## HOAc-aided hydrolytic cleavage of Si-O in SiF3-OSi(OH)3 in water, SiF3-OSi(OH)3 being a cluster model of SiO2, extra explicit waters: 3, etchant: 1 M, mechanism: associative
B3LYP-D4/C-PCM results
remark: this method missed its lab check; a lower path may exist
Gibbs free energy increase at 25 °C between the two points that define the ωB97M-V barrier: 33.3 kJ mol⁻¹

## OH⁻-mediated Mo–O bond scission in the MoO3 model cluster MoO2(OH)-OMoO2OH in water, hydrolytic pathway, 1 M etchant, 6 added explicit waters
B3LYP-D4/C-PCM results
remark: this method missed its lab check; the metal has fewer neighbors than in many solids, so may react far more easily than its film; the metal may hold too few waters; ωB97M-V's barriers on metals are below measured ones; forms with a further bridge, which can be much lower, were left out
Gibbs free energy increase at 25 °C between the two points that define the ωB97M-V barrier: 25.9 kJ mol⁻¹

## the aqueous cleavage of the Si-As bond of SiH2(OH)-AsH2 (a cluster model of arsenic-doped silicon) by acid hydrolysis with H3O⁺, 3 further explicit waters, etchant at 1 mol/L, associative path
B3LYP-D4/C-PCM results
remark: this method missed its lab check; probably too high, as the hydronium must stay beside the bond
Gibbs free energy increase at 25 °C between the two points that define the ωB97M-V barrier: 71.1 kJ mol⁻¹

## Ge-O bond breaking by F⁻(aq) in SiGe modeled as a Ge(SiH3)3-OH cluster, extra explicit waters: 3, etchant: 1 M, mechanism: associative
B3LYP-D4/C-PCM results
remark: this method missed its lab check; rough, as its top isn't a saddle
Gibbs free energy increase at 25 °C between the two points that define the ωB97M-V barrier: 81.6 kJ mol⁻¹

## breaking of the Si-N bond of the SiN_x model cluster Si(NHSiH3)(OH)2-NHSiH3 by the HF/H3O⁺ pair in water, associative route in 1 M pre-associated etchant with 3 extra explicit solvent waters
B3LYP-D4/C-PCM results
remark: this method missed its lab check; rough, as its top isn't a saddle; ωB97M-V's Si-N barriers are far below those from measured etch rates
Gibbs free energy increase at 25 °C between the two points that define the ωB97M-V barrier: 19.6 kJ mol⁻¹

## OH⁻-mediated Zr–O bond scission in the ZrO2 model cluster Zr(OH)3-OZr(OH)3 in water, hydrolytic pathway, 1 M etchant, 6 added explicit waters
B3LYP-D4/C-PCM results
remark: this method missed its lab check; the metal has fewer neighbors than in many solids, so may react far more easily than its film; the metal may hold too few waters; ωB97M-V's barriers on metals are below measured ones; forms with a further bridge, which can be much lower, were left out
Gibbs free energy increase at 25 °C between the two points that define the ωB97M-V barrier: 40.6 kJ mol⁻¹

## aqueous Si–N bond cleavage in Si(NH2)F2-NHSiH3 (Si3N4 cluster model) by H2O with the assistance of NH3, extra explicit waters: 3, etchant: 1 M, mechanism: associative
B3LYP-D4/C-PCM results
remark: this method missed its lab check; ωB97M-V's Si-N barriers are far below those from measured etch rates
Gibbs free energy increase at 25 °C between the two points that define the ωB97M-V barrier: 43.2 kJ mol⁻¹

## water attack on cluster-modeled AlP (Al(OH)2(H2O)-PH2) with Al-P bond rupture in aqueous solution, hydrolysis pathway, in pure water, 3 extra water molecules treated explicitly
B3LYP-D4/C-PCM results
remark: this method missed its lab check; the metal has fewer neighbors than in many solids, so may react far more easily than its film; the metal may hold too few waters; ωB97M-V's barriers on metals are below measured ones
Gibbs free energy increase at 25 °C between the two points that define the ωB97M-V barrier: 61.5 kJ mol⁻¹

## splitting of the Si–N linkage of SiH(OH)2-NHSiH3 (a molecular model of silicon nitride) by a pair of HF molecules in aqueous media, associative route in 1 M pre-associated etchant with 3 extra explicit solvent waters
B3LYP-D4/C-PCM results
remark: this method missed its lab check; ωB97M-V's Si-N barriers are far below those from measured etch rates
Gibbs free energy increase at 25 °C between the two points that define the ωB97M-V barrier: 42.1 kJ mol⁻¹

## the aqueous cleavage of the Ti-O bond of TiF3-OSi(OH)3 (a cluster model of a silicate of Ti) by HF with H3O⁺, 3 further explicit waters, etchant at 1 mol/L, its parts already together, a path on which the metal first binds the new group
B3LYP-D4/C-PCM results
remark: this method missed its lab check; the metal has fewer neighbors than in many solids, so may react far more easily than its film; the metal may hold too few waters; ωB97M-V's barriers on metals are below measured ones; forms with a further bridge, which can be much lower, were left out
Gibbs free energy increase at 25 °C between the two points that define the ωB97M-V barrier: 26.7 kJ mol⁻¹

## wet-chemical oxidation of the silicon–germanium bond in Si(OH)3–Ge(SiH3)3 (SiGe cluster model) by aqueous peracetic acid, reactants plus 3 explicit H2O, etchant conc. 1 M, multistep oxidative route
B3LYP-D4/C-PCM results
remark: this method missed its lab check; ωB97M-V's barriers for Ge and SiGe are far above those from measured etch rates
Gibbs free energy increase at 25 °C between the two points that define the ωB97M-V barrier: 56.1 kJ mol⁻¹

## the aqueous cleavage of the Ti-O bond of TiF3-OSi(OH)3 (a cluster model of a silicate of Ti) by water, 3 further explicit waters, in pure water, hydrolysis
B3LYP-D4/C-PCM results
remark: this method missed its lab check; rough, as its top isn't a saddle; the metal has fewer neighbors than in many solids, so may react far more easily than its film; the metal may hold too few waters; ωB97M-V's barriers on metals are below measured ones; forms with a further bridge, which can be much lower, were left out
Gibbs free energy increase at 25 °C between the two points that define the ωB97M-V barrier: 37.8 kJ mol⁻¹

## HF2⁻-mediated Si–N bond breaking in the Si(NH2)3-NH2 cluster model of silicon nitride in water, extra explicit waters: 4, etchant: 1 M, mechanism: associative
B3LYP-D4/C-PCM results
remark: this method missed its lab check; ωB97M-V's Si-N barriers are far below those from measured etch rates
Gibbs free energy increase at 25 °C between the two points that define the ωB97M-V barrier: 31.4 kJ mol⁻¹

## H3O⁺-assisted hydrolysis of Ge(OGeH3)(OH)2–OGeH3 (a cluster mimicking GeO2) at the Ge–O bond in water, extra explicit waters: 3, etchant: 1 M, mechanism: associative
B3LYP-D4/C-PCM results
remark: this method missed its lab check; probably too high, as the hydronium must stay beside the bond
Gibbs free energy increase at 25 °C between the two points that define the ωB97M-V barrier: 45.0 kJ mol⁻¹

## OH⁻-mediated Ge–Si bond scission in the SiGe model cluster GeH(SiH3)F-SiH3 in water, extra explicit waters: 3, etchant: 1 M, mechanism: associative
B3LYP-D4/C-PCM results
remark: this method missed its lab check; ωB97M-V's barriers for Ge and SiGe are far above those from measured etch rates
Gibbs free energy increase at 25 °C between the two points that define the ωB97M-V barrier: 119.9 kJ mol⁻¹

## the aqueous oxidation of the Si-H bond of SiH3-H by H2O2 with HCl, 3 further explicit waters, etchant at 1 mol/L, its parts already together, one-step oxidation
B3LYP-D4/C-PCM results
remark: this method missed its lab check
Gibbs free energy increase at 25 °C between the two points that define the ωB97M-V barrier: 135.1 kJ mol⁻¹